| crystal | case | method | remark | result |
|---|---|---|---|---|
| free-standing (110) slab of tetragonal (P42/nmc) ZrO$_2$ with 2 cation layers | planes indexed using lattice constants 3.6, 3.6, 5.2 Å, after adsorption of 2 H$_2$O on each face of the 26 Å² cell | r2SCAN+rVV10 | not checked against measurements | change from the bulk in the spacing between cation layers 1 and 2 (counted from the surface, mean of both faces) 0.3 % |
| unsupported (110) nanosheet comprising 8 cationic layers of m-Hf$_{0.5}$Zr$_{0.5}$O$_2$ (P21/c) | alternating Hf/Zr layers, coverage of 4 H$_2$O per 38 Å² surface cell on each side | r2SCAN+rVV10 | not checked against measurements; some molecules are loosely bound and turn easily; sensitive to the arrangement of H | change from the bulk in the spacing between cation layers 1 and 2 (counted from the face with the higher vacuum level) 2.4 %; change from the bulk in the spacing between cation layers 2 and 3 (counted from the face with the higher vacuum level) -1.5 %; change from the bulk in the spacing between cation layers 3 and 4 (counted from the face with the higher vacuum level) 1.5 %; change from the bulk in the spacing between cation layers 4 and 5 (counted from the face with the higher vacuum level) -0.8 %; change from the bulk in the spacing between cation layers 5 and 6 (counted from the face with the higher vacuum level) 1.5 %; change from the bulk in the spacing between cation layers 6 and 7 (counted from the face with the higher vacuum level) -1.4 % |
| freestanding 6-cation-layer (001) slab cleaved from bulk C2/m β-Ga$_2$O$_3$ | indexed on a 12.2 × 3.0 × 5.8 Å cell, 2×1 cell, with 1 × (O replaced by 2 Cl) on each face per 37 Å² cell | r2SCAN+rVV10 | not checked against measurements | change from the bulk in the spacing between cation layers 1 and 2 (counted from the surface, mean of both faces) 0.0 %; change from the bulk in the spacing between cation layers 2 and 3 (counted from the surface, mean of both faces) 0.0 %; change from the bulk in the spacing between cation layers 3 and 4 (counted from the surface, mean of both faces) -0.1 % |
| a free-standing (101) film of 8 cation layers cut from polar orthorhombic (Pca21) HfO2 | polar axis c, with 3 H2O taken up on each face per 36 Å² cell | r2SCAN+rVV10 | not checked against measurements; it may have no barrier to the lower form; only metastable | change from the bulk in the spacing between cation layers 1 and 2 (counted from the polarization's positive face) -11.9 %; change from the bulk in the spacing between cation layers 2 and 3 (counted from the polarization's positive face) 3.8 %; change from the bulk in the spacing between cation layers 3 and 4 (counted from the polarization's positive face) 0.1 %; change from the bulk in the spacing between cation layers 4 and 5 (counted from the polarization's positive face) 1.4 %; change from the bulk in the spacing between cation layers 5 and 6 (counted from the polarization's positive face) 1.6 %; change from the bulk in the spacing between cation layers 6 and 7 (counted from the polarization's positive face) 0.0 % |
| a free-standing (101) film of 5 cation layers cut from anatase (I41/amd) TiO2 | bare | r2SCAN+rVV10 | this method missed its lab check | change from the bulk in the spacing between cation layers 1 and 2 (counted from the surface, mean of both faces) 0.2 %; change from the bulk in the spacing between cation layers 2 and 3 (counted from the surface, mean of both faces) -0.4 % |
| a free-standing (110) film of 4 cation layers cut from rutile (P42/mnm) GeO2 | in-plane lattice relaxed, with areas as cut, bare | r2SCAN+rVV10 | this method missed its lab check | change from the bulk in the spacing between cation layers 1 and 2 (counted from the surface, mean of both faces) 1.0 %; change from the bulk in the spacing between cation layers 2 and 3 (counted from the surface, mean of both faces) 1.5 % |
| unsupported (110) slab of rutile SnO$_2$ (space group P42/mnm) containing 4 cation layers | biaxially strained by -2%, no adsorbates | r2SCAN+rVV10 | this method missed its lab check | change from the bulk in the spacing between cation layers 1 and 2 (counted from the surface, mean of both faces) 0.9 %; change from the bulk in the spacing between cation layers 2 and 3 (counted from the surface, mean of both faces) 0.1 % |
| unsupported (0001) nanosheet of 3 cation layers taken from the wurtzite polymorph of GaN (P6_3mc) | 2×2 slab model with a 35 Å² cross section, F⁻/H⁺ added to the positive/negative side, 3 per side | r2SCAN+rVV10 | not checked against measurements | change from the bulk in the spacing between cation layers 1 and 2 (counted from the polarization's positive face) -0.1 %; change from the bulk in the spacing between cation layers 2 and 3 (counted from the polarization's positive face) 0.2 % |
| self-standing CeO$_2$(110) film of 8 cationic layers derived from the bulk Fm-3m fluorite structure | with 2 adsorbed H$_2$O per face in a 42 Å² surface unit cell | r2SCAN+rVV10 | not checked against measurements | change from the bulk in the spacing between cation layers 1 and 2 (counted from the surface, mean of both faces) -5.3 %; change from the bulk in the spacing between cation layers 2 and 3 (counted from the surface, mean of both faces) 2.4 %; change from the bulk in the spacing between cation layers 3 and 4 (counted from the surface, mean of both faces) -1.0 %; change from the bulk in the spacing between cation layers 4 and 5 (counted from the surface, mean of both faces) 0.8 % |